DFT results

We ran ωB97M-V/SMD//B3LYP-D4 on the acid-hydrolysis transition state for the Sc-O bond of ScCl2(H2O)-OSc(OH)2(H2O) (Sc2O3 cluster) with H3O⁺ in water (3 further explicit waters, etchant at 1 mol/L, hydrolysis; at this point: Sc-O breaks) and found that its Wiberg bond order between the central Sc and the leaving O is 0.06, its intrinsic atomic orbital partial charge on the central scandium atom is 1.20 e and its IAO atomic charge on the departing O atom is -0.83 e.